Computed values

Formula, Case, Functional, max. bond angle C-V-O [deg]
gaseous V(O)Et3⁻, "doublet, anion of: triethyloxovanadium", ωB97X-D3(BJ), 117